DFT results

| Crystal | Symmetry | Method | Remark | Result |
|---|---|---|---|---|
| Zr6CuGa | Pm-3 | rSCAN | - | calculated band gap 0.00 eV |
| Ag$_2$Ga$_4$HgLa$_2$Zn | C222 | HISS | - | calculated band gap 0.00 eV |
| As$_3$PSe$_2$Te$_2$Zr$_4$ | P1 | MACE-MPA-0 (machine-learned potential) | - | transverse speed of sound in a polycrystal 2.623 km/s; elastic Debye temperature 310.0 K |
| FrMnCl3 | P63/mmc | HSE | not the ground state | formation energy -1.85 eV/atom |